Task: estimate the RPA+rSE@PBEsol//r2SCAN+rVV10 result for aniline adsorbed on amorphous HfO2 with 6.7 F per nm² (coverage 0.84 per nm², intact) (remark: not checked against measurements; one small patch, and a learned potential made the glass; the surface is metastable, as it has a lower form).
Answer: electronic adsorption energy ΔE$_{ads}$, exothermic negative -1.60 eV

Q: What does RPBE-D3//r2SCAN+rVV10 give for atomic N adsorbed on β-Si$_3$N$_4$(0001) with 6.0 OH and 6.0 NH per nm² (coverage 0.67 per nm²) (remark: not checked against measurements; the surface is metastable, as it has a lower form; a bond of the surface opens)?
A: The electronic adsorption energy ΔE$_{ads}$, exothermic negative is -1.42 eV and the ΔE$_{ads}$ relative to ½ N$_2$(g) is 3.64 eV.

Q: What does RPBE-D3//r2SCAN+rVV10 give for (3-aminopropyl)triethoxysilane adsorbed on amorphous SiO2 with 4.1 Si-CH3 per nm² (coverage 0.69 per nm², intact) (remark: not checked against measurements; one small patch, and a learned potential made the glass)?
A: The electronic adsorption energy ΔE$_{ads}$, exothermic negative is -0.90 eV.

Q: What does RPBE-D3//r2SCAN+rVV10 give for BCl$_3$ adsorption on OH- and H-covered Ge(100)-2×1, one OH and one H per dimer, all OH on the same side of the row (coverage 0.78 per nm², intact) (remark: not checked against measurements; at best metastable, as a reacted form is lower in r2SCAN+rVV10)?
A: The electronic adsorption energy ΔE$_{ads}$, exothermic negative is -1.16 eV.